Simulation summary

formula & space group & system & theory & remark & heat of formation [eV/atom] \\
\hline
Zr2Sn3PtSe6Te6 & Cm & - & PET-OMAD-S (machine-learned potential) & doubtful: it includes the strain energy of another functional's geometry & -0.48 \\
TaRu₂Ge & #139 & - & r2SCAN+SOC & - & -0.40 \\
Hf₃Au₅ & #123 & - & r2SCAN & - & -0.57 \\
Hf₃TiAs₄ & #156 & - & PBEsol & - & -1.04 \\
Ti₂TaCo₃ & #123 & - & HSE06 & doubtful: it includes the strain energy of another functional's geometry & -0.02 \\
LaYGa₂O₆ & #155 & - & HSE06 & - & -2.78 \\
Pt3Cu4 & R3 & - & PBEsol & - & -0.10 \\
Pd5Pt3Te12 & Pm & - & PBEsol & - & -0.36 \\
KBiSSe & #8 & - & r2SCAN & doubtful: it includes the strain energy of another functional's geometry & -0.92 \\
Y₄HfN₅ & #87 & - & HSE06 & doubtful: it includes the strain energy of another functional's geometry & -1.85 \\
NpOS & #129 & - & MACE-MPA-0 (machine-learned potential) & - & -2.34 \\
TiCr3CuTe8 & R3m & - & r2SCAN & - & -0.47 \\
Ti₅Al₁₁ & #25 & - & PBEsol & - & -0.19 \\
rammelsbergite (NiAs2) & Pnnm & - & LDA & doubtful: it includes the strain energy of another functional's geometry & -0.31 \\
BaIrNiZn & #160 & - & MACE-MPA-0 (machine-learned potential) & - & -0.19 \\
Ba₂In₂Bi₂P & #12 & - & HSE06 & doubtful: it includes the strain energy of another functional's geometry & -0.67 \\
Hf₅Rh₄Cu & #123 & - & PBEsol & - & -0.69 \\
MoPt₅ & #65 & - & r2SCAN & - & -0.21 \\
Pt₂Ni₅Ga₂ & #12 & - & HSE06 & doubtful: it includes the strain energy of another functional's geometry & -0.26 \\
Sc₄Cu₅Ag & #38 & - & PBEsol & - & -0.24 \\
HfZrTi₂S₈ & #12 & - & MACE-MPA-0+D3(BJ) (machine-learned potential) & - & -1.52 \\
La₂Fe₂P₂N & #12 & - & PET-OMat-S (machine-learned potential) & - & -1.08 \\
Y₆P₂Sb₃As & #8 & - & r2SCAN & - & -1.61 \\
LaRu₂B₂ & #70 & - & PBEsol & - & -0.50 \\
Ti₆Pt₇Al₁₆ & #225 & - & mBEEF & - & -0.97 \\
Ti3C & Immm & - & HSE06 & doubtful: it includes the strain energy of another functional's geometry & -0.53 \\
CaZn3Ta4N4O8 & P-42m & - & MACE-MPA-0+D3(BJ) (machine-learned potential) & - & -1.76 \\
BiSb₂GaTe₆ & #8 & two-dimensional (2D) nanosheet, 1 layer & rVV10 & - & -0.06 \\
MgZrRh & #62 & - & r2SCAN & - & -0.59 \\
In8TeSeS2 & Cm & - & r2SCAN & - & -0.36 \\
MgCd₃Ta₄Cu₁₆ & #215 & - & PBEsol & - & 0.12 \\
Mg₂CdHgSe₄ & #121 & - & MACE-MPA-0 (machine-learned potential) & - & -0.83 \\